First-principles data

| Compound | System | Method | Remark | Transition-state energy relative to the adsorbed reactant [eV] |
|---|---|---|---|---|
| the reaction Rh(hfac)(CO)* → Rh(CO)* + hfac* on Rh(100) | hfac: hexafluoroacetylacetonate | rev-vdW-DF2 | this method missed its lab check | 1.20 |
| reaction Cu(P(CH3)3)(acac)* → Cu(P(CH3)3)* + acac* on Al-terminated θ-CuAl2(001) precovered with 1.6 acac per nm² | 1.83 nm² cell, acac: acetylacetonate | r2SCAN+rVV10//rev-vdW-DF2 | the same calculation in rev-vdW-DF2 missed its lab check on clean surfaces' barriers; the surface itself rearranges; an adsorbed state may be short-lived; it may split as it lands; the layer rearranges into a higher form than its reference, and a lower one may exist; only an estimate, as no saddle converged | 0.26 |